DFT results

| compound | space group | system | functional | remark | result |
|---|---|---|---|---|---|
| Cd2ZnTe3 | P3m1 | (11-20) surface plane, 6.7 Å thick film | PW91 | doubtful: it includes the strain energy of another functional's geometry | surface energy σ 0.28 J m⁻² |
| SnGeSiN4 | Cc | neutral N monovacancy (site 2 of 4), 28-atom supercell, elemental reference states | SevenNet-l3i5+D3(BJ) (machine-learned potential) | - | formation energy 1.70 eV |
| Sb2SeTe2 | R3m | two-dimensional (2D) nanosheet, 1 monolayer | RPBE+D3(BJ) | doubtful | EA 3.93 eV |
| WC-type TaC | P-6m2 | O substituting for C, 1 in 18 | PBEsol | - | average DOS within approximately ±0.4 eV of the Fermi level 0.691 states/eV per atom |
| PdTa2S3Se3 | Cm | - | PBE+D3(BJ) | - | ΔHf -0.81 eV atom⁻¹ |
| PtPdSi2 | Pmc21 | - | r²SCAN | - | cell length a 3.533 angstrom; lattice parameter b 6.045 angstrom; c-axis length 5.601 angstrom |
| NiCu2Al3 | P-3m1 | (10-10) surface, 10.7 Å film | PBEsol | - | average DOS within approximately ±0.2 eV of the Fermi level 0.294 states/eV per atom |
| MgZn3O4 | Amm2 | (010) surface, 7.8 Å film | AM05 | - | EA 5.21 eV |
| InGa2Al3P6 | Cm | - | GFN1-xTB (tight binding) | - | mean atomic volume 22.4 Å³ per atom |
| ordered Hf0.375Ti0.625Si | Pm | Si-site Al (site 8 of 8), x_Al = 12.5% | PBEsol | - | cell length a 8.350 angstrom; lattice parameter b 3.677 angstrom; c-axis length 8.409 angstrom; doped-site bond distance d_avg, averaged over the 9 nearest neighbours 2.653 angstrom; per-atom volume change ΔV/V0 1.563 % |
| HfZr2CN2 | Immm | (001) surface plane, 19.6 Å thick film | r2SCAN+rVV10 | doubtful: it includes the strain energy of another functional's geometry | surface energy σ 2.74 J m⁻² |
| wurtzite InN | - | (11-20) surface plane, 7.1 Å thick film | PBE | doubtful: it includes the strain energy of another functional's geometry | surface energy σ 1.28 J m⁻² |
| PbGeO4 | - | (010) thin film, t_film ≈ 10 Å, surface ∥ parent {110}_tet | rev-vdW-DF2 | doubtful: the gap is so narrow that the bands may be crossed or inverted | calculated band-gap energy 0.06 eV |
| NbSi2C3 | Cmc21 | - | MACE-MPA-0 (machine-learned potential) | - | bulk elastic modulus 162 GPa |
| ordered In0.5Ga0.5N | I-42d | (110) surface plane, 5.1 Å thick film | PBE | - | mean NN distance 1.952 angstrom; separation of the film's two opposite outermost atomic planes 3.734 angstrom; min. internuclear distance 1.866 angstrom |
| CoCu | P-6m2 | - | SevenNet-l3i5 (machine-learned potential) | - | lowest zone-center optical phonon frequency (negative if imaginary) 125.4 cm^-1 |
| TiTaSi4 | - | (110) thin film, slab thickness of about 8 Å, surface indexed in the ordered cell | PBE | - | vacuum work function 4.33 eV |
| PtCuAl3 | P-3m1 | neutral Cu interstitial, 30-atom supercell, elemental reference states | LAK | doubtful: it includes the strain energy of another functional's geometry | formation energy 0.01 eV |
| rocksalt ZnO | - | (110) surface plane, 9.0 Å thick film | PET-OMAD-S (machine-learned potential) | - | surface energy σ 1.56 J m⁻² |
| TaWMo | P3m1 | - | PET-OMat-S (machine-learned potential) | - | mean atomic volume 16.6 Å³ per atom |
| Sb2S3 | Pnma | two-dimensional (2D) nanosheet, thickness of 2 layers | PBE+D3(BJ) | - | mean NN distance 2.529 angstrom; z_max − z_min of the atomic positions 10.46 angstrom; average interlayer spacing 5.633 angstrom |
| Bi2Te2Se | - | two-dimensional (2D) nanosheet | HSE06@PBE | doubtful | EA 4.23 eV |
| hexagonal Gd2O3 | P-3m1 | - | WC+SOC | - | maximum site-projected spin moment 6.832 μ_B |
| In | I4/mmm | Mg substituting for In, 1 in 27 | PBEsol | - | average DOS within approximately ±0.4 eV of the Fermi level 0.436 states/eV per atom |
| In3Al3SbP2As3 | P31m | (10-10) surface plane, 18.6 Å thick film | r²SCAN | - | VBM depth below vacuum 5.14 eV |
| RhRu3 | P-6m2 | - | PBEsol | - | mean atomic volume 13.4 Å³ per atom |
| TaWGe2Si2 | - | (100) film, about 8 Å thick (on the ordered crystal's own axes), with Pt for the outermost Ge | r²SCAN | - | vacuum work function 4.80 eV |
| Hf3Zr2N5 | C2/m | neutral Zr vacancy, 30-atom cell | r2SCAN+rVV10 | - | average DOS within approximately ±0.4 eV of the Fermi level 0.252 states/eV per atom |
| MoSTe | P3m1 | - | rev-vdW-DF2 | - | cell length a 3.349 angstrom; c-axis length 26.35 angstrom |
| NiCu2 | Fm-3m | - | r2SCAN+rVV10 | - | mean atomic volume 13.0 Å³ per atom |
| InGa3Al2N6 | P-4m2 | - | SevenNet-l3i5 (machine-learned potential) | - | bulk elastic modulus 165 GPa |
| RbCa2AsSe | I-4m2 | Se-site P, 1 of 5 replaced | r²SCAN | - | total magnetic moment per cell 1 μ_B; maximum site-projected spin moment 0.455 μ_B |